Calculated properties

When the band of the bend of OH bonded to Al (mixed with the antisymmetric Al-O stretch of OH bonded to three Al; bend of OH bonded to three Al; 7 modes per cell) on hydroxylated α-Al2O3(0001) slab bearing 5.1 terminal and 5.1 bridged OH per square nanometer of surface (cell covering 1.4 square nanometres) is calculated with r2SCAN+rVV10 (remark: such values missed their lab check in r2SCAN+rVV10), the minimum harmonic wavenumber among the band's modes is 629 cm⁻¹ and the harmonic wave number of the uppermost mode in the band is 665 cm⁻¹.
When a substrate-free layer, 0.68 nm thick, parallel to the (110) plane of tetragonal MoSi2 (I4/mmm) (3 layers of atoms, upper face decorated with ordered fluorine adatoms at an areal density of 5.6 nm⁻²) is calculated with DFT (r2SCAN) (remark: this method missed its lab check on elements' work functions), the WF (avg. of top and bottom faces) is 4.87 eV.
We ran ωB97M-V//ωB97X-D3(BJ) on gaseous TaCl4(NEt2) (name: tetrachloro(diethylamido)tantalum) and found that its N 2p AO contribution to the ionized MO (vertical ionization) is 53 %, its Cl 3p AO contribution to the ionized MO (vertical ionization) is 19 %, its C 2p AO contribution to the ionized MO (vertical ionization) is 12 %, its Ta 5d AO contribution to the ionized MO (vertical ionization) is 8 %, its H 1s AO contribution to the ionized MO (vertical ionization) is 6 % and its RMS radius of the orbital vacated by vertical ionization is 2.0 Å.
We ran r2SCAN on r2SCAN+rVV10 geometries on a surface Si atom (bonded to O and 3 C; 1.4 Å below the surface's top heavy atom; one of 4 alike) of silylated SiO2 (α-cristobalite, (101) face) with 2.4 –OSi(CH₃)₃ and 2.4 residual OH per nm² (remark: one of several forms of this termination) and found that its ground-state q_Bader(Si) is 2.90 e, its final-state Bader charge of Si, including the core-hole charge is 2.16 e and its range of initial-state Si 2p3/2 core-level shifts among like atoms (max − min) is 0.16 eV.
When a C atom (bonded to 3 H and Si; one of 6 alike) of intact adsorbed SiMe3(NHSiMe3) on clean (-111)-oriented monoclinic HfO2 surface (surface coverage 0.76 nm⁻²) is calculated with HSE06 ΔSCF on r2SCAN+rVV10 geometries (remark: its lab check passed, but had no case like this; at best metastable, as a reacted form is lower), the C 1s core-electron binding energy (CEBE) from the adsorbate-free substrate's vacuum level on a scale anchored to one measured line is 289.90 eV.
When an O atom (bonded to 1 In and 3 Zn; to 2 In and 2 Zn without the defect; 3.09 Å from the defect) at interstitial H (charge -1; as a hydroxyl; nearest metals Zn at 2.3 Å, Zn at 2.3 Å, Zn at 2.4 Å, Zn at 2.5 Å and Zn at 2.7 Å) in amorphous oxide of In and Zn in the atomic ratio 1:3 is calculated with DFT (r2SCAN) (remark: such values missed their lab check; a learned potential made the glass; it may ionize in a larger cell; metals trap two of the electrons, and in HSE06 such forms are almost never as stable as charge +1; includes a lasting rearrangement of the glass; the sign means little, as η is near 1), the C_Q(¹⁷O) is 2.78 MHz and the electric field gradient asymmetry parameter is 0.97.
We ran optB88-vdW//rev-vdW-DF2 on CCHC(CC)CHCHCC on the (0001) surface of ruthenium precovered with 9.8 oxygen atoms per nm² (1.02 nm² of surface per periodic cell) (remark: the same calculation in rev-vdW-DF2 missed its lab check on clean surfaces; the layer rearranges into a higher form than its reference, and a lower one may exist; an adsorbed state may be short-lived) and found that its formation energy relative to CH4(g) and H2(g) is 14.13 eV and its adsorption energy penalty vs. the clean surface (positive = weaker binding) is 3.93 eV.
When the gas-phase dissociation GaH2(NMe3)⁺ → GaH2⁺ + NMe3 is calculated with ωB97M-V//ωB97X-D3(BJ) (remark: not checked against measurements), the dissociation energy D_0 is 2.57 eV.
We ran LAK on r2SCAN geometries on a Ga atom (bonded to 4 O; to 5 O without the defect; 2.35 Å from the defect) at an O vacancy holding two H (charge 0; as two H on metals; the missing O was bonded to 3 In and 1 Ga; nearest metals In at 2.2 Å, In at 2.2 Å, In at 2.2 Å, Ga at 2.3 Å and In at 3.1 Å) in amorphous oxide with a metal composition of In:Ga:Zn = 4:1:1 (remark: such values missed their lab check; a learned potential made the glass) and found that its ⁷¹Ga C_Q is 13.2 MHz.
When the surface reaction ZnI(ads) + H(ads) → Zn(ads) + HI(ads) on Cu(111) is calculated with harmonic transition-state theory on RPBE//rev-vdW-DF2 (remark: only an estimate, as no saddle converged), the log10 kb (s⁻¹ per site, unit coverages) at 300 °C is 12.5.
We ran transition-state theory on RPBE//r2SCAN+rVV10 on the reaction H2(g) → H* + H* (dissociative adsorption) at the two atoms of one dimer (bare As and bare As) on clean GaAs(001) with the β2(2×4) reconstruction (top-layer dimer, 2.55 nm² cell) (remark: r2SCAN+rVV10 missed its lab check on barriers) and found that its log10(rate/s⁻¹) per free site from the gas at 1 Torr, 400 °C is -14.0, its log10(rate/s⁻¹) per free site from the gas at 1 Torr, 550 °C is -10.6 and its log10(rate/s⁻¹) per free site from the gas at 1 Torr, 700 °C is -8.3.
We ran r2SCAN+rVV10 on wurtzite Al0.75Sc0.25N containing 4.17 at.% gadolinium relative to total cations (zero pressure, single Al34Sc12Gd2N48 SQS realization, uniform (no nucleation or domain walls) switching through the layered hexagonal structure) and found that its Ps = ΔP/2 along the c axis is 114.2 μC/cm2, its mean anion–cation relative displacement is 1.096 Å and its effective charge of an anion over its travel is -2.99 e.
We ran DFT (r2SCAN) on an O atom (bonded to 1 Ga and 3 Zn; 2.91 Å from the defect) at an O vacancy holding one H (charge -1; as H on metal; the missing O was bonded to 1 Ga and 2 Zn; nearest metals Ga at 1.9 Å, Zn at 2.0 Å, Zn at 2.5 Å, Zn at 3.5 Å and Zn at 3.6 Å) in amorphous oxide with a metal composition of In:Ga:Zn = 1:1:4 (remark: such values missed their lab check; a learned potential made the glass; metals trap two of the electrons, and in HSE06 such forms are almost never as stable as charge +1; includes a lasting rearrangement of the glass) and found that its C_Q(¹⁷O) is 2.93 MHz and its electric field gradient asymmetry parameter is 0.21.
When the reaction MoF5* + H2 → MoHF4* + HF on β-Si3N4(0001) with 6.0 OH and 6.0 NH per nm², carrying the product of O-H* + MoF6 → O-MoF5* + HF (1.50 nm² cell, gas at 10 Pa) is calculated with transition-state theory on HSE06-D3(BJ)//r2SCAN+rVV10 (remark: not checked against measurements; the slab has a lower form), the Arrhenius activation energy at 250 °C, relative to the adsorbed state is 1.44 eV, the base-10 logarithm of the unimolecular rate constant from the adsorbed state in s⁻¹ at 250 °C is -4.0, the log10 kr (reverse reaction, kr in s⁻¹) at 250 °C is 4.4, the activation energy from the local Arrhenius slope for gaseous product desorption at 250 °C is 0.43 eV, the log10 of the desorption rate constant of the gaseous product in s⁻¹ at 250 °C is 11.8 and the log10 γ (γ = reaction probability per collision) at 250 °C is -16.9.
When F_i in a-In-Ga-Zn-O (In:Ga:Zn = 1:1:2) (fluoride site at q = -1, bond lengths F–Zn 2.10 Å, F–In 2.20 and 2.44 Å, Fermi level at the CBM, relative to ½F2) is calculated with hybrid DFT (HSE06) (remark: a learned potential made the glass; not checked against measurements; one site in one model), the ΔEf (charge -1) is -3.38 eV.
When the reaction CH3CH* → CH2CH* + H* on Mo/N-terminated β-Mo2N(001) is calculated with r2SCAN+rVV10//rev-vdW-DF2 (remark: not checked against measurements), the reaction energy E_rxn, non-interacting separate adsorbates is -0.23 eV.
We ran ωB97X-D3(BJ) on the gas-phase addition CrO2Cl2 + CH3OH → CrO(CH3O)(OH)Cl2 and found that its Hirshfeld charge of the chromium atom in the product is 0.71 e.
We ran r2SCAN+rVV10 on antipolar orthorhombic (Pbca) ZrO2 with Nb on 12.5% of the cation sites and charge-compensating vacancies on 3.12% of the cation sites (relaxed lattice parameters and positions (zero stress), one Zr27Nb4O64 SQS, no configurational averaging) (remark: not checked against measurements) and found that its shortest pseudocubic lattice parameter is 5.002 Å, its intermediate edge length of the pseudocubic cell is 5.072 Å and its length of the longest pseudocubic cell edge is 5.240 Å.
We ran ωB97M-V/SMD//B3LYP-D4 on hydrolysis of the Si–N bond in the silicon nitride cluster model SiF3-N(SiH3)2 by water in aqueous solution (in neat water with 3 additional explicit waters, associative route) (remark: this method missed its lab check) and found that its electronic energy of the reactant complex relative to the isolated reactants is -21.9 kJ/mol, its ΔEel (separated reactants → INT1 adduct) is -55.4 kJ/mol, its electronic energy of the second saddle point (H transfer) relative to the separated-reactant asymptote is -24.9 kJ/mol, its electronic energy of the second intermediate (adduct) relative to the isolated reactants is -51.5 kJ/mol, its ΔEel of the Si–N bond-breaking transition state TS3 vs. separated reactants is -46.4 kJ/mol and its relative electronic energy of the product complex (separated reactants set to zero) is -79.7 kJ/mol.
When a substitutional B impurity at the N site (B_N) in GaN (chemical potentials referenced to the elemental phases) is calculated with hybrid DFT (HSE06) (remark: not checked against measurements), the defect formation energy with EF halfway between the VBM and CBM is 5.30 eV, the most stable charge state with the Fermi level at midgap is 0.00 e, the formation energy at the VBM for charge state +4 is 0.14 eV, the formation energy at the VBM for charge state 0 is 5.30 eV, the formation energy at the VBM for charge state -1 is 7.03 eV and the formation energy at the VBM for charge state -2 is 9.44 eV.
When the intermediate in the aqueous cleavage of the Ge-H bond of Ge(SiH3)2F-H (a cluster model of SiGe) by water (3 further explicit waters, in pure water, associative path; at this point: adduct) is calculated with B3LYP-D4/C-PCM, the Ge–H(leaving group) distance is 1.535 Å, the new Ge–O bond length is 2.507 Å and the bond angle between the newly attached and departing groups is 78 °.
We ran harmonic transition-state theory on RPBE//rev-vdW-DF2 on the reaction Ni(CH3CH(CH2)CH3)Cl* + H* → NiCl* + CH3CH(CH3)CH3* on Al/Ni-terminated NiAl(110) and found that its log10 of the forward reaction rate per site in s⁻¹ at unit coverages and 200 °C is 9.5, its log10 of the forward reaction rate per site in s⁻¹ at unit coverages and 300 °C is 10.2, its log10 of the forward reaction rate per site in s⁻¹ at unit coverages and 400 °C is 10.6 and its log10 kb (s⁻¹ per site, unit coverages) at 300 °C is 5.4.
When an SnS-type monolayer of GeS (at -2% strain along the zigzag axis with the other axis held, relaxed from a polar start) is calculated with DFT-PBEsol (remark: not checked against measurements), the lattice parameter (armchair) is 4.031 Å, the lattice constant along the zigzag direction is 3.661 Å, the separation of the two outermost atomic planes is 2.44 Å, the armchair component of the polar cation displacement is 0.339 Å, the in-plane 2D polarization is 383 pC/m and the mean effective charge of a metal cation over its polar off-centre shift is 5.2 e.
We ran scalar-relativistic CCSD(T) on the Co–Rb pair (neutral atoms, isolated) (pair energy minus the sum of the isolated-atom energies, lowest state found) (remark: not checked against measurements) and found that its two-body interaction energy at 2.4 Å separation is -0.207 eV.